{"formula": "Be2La2SiO7", "sg": "C2/c, No. 15", "xc": "r2SCAN meta-GGA", "magnetization M [μ_B/atom]": 0.00}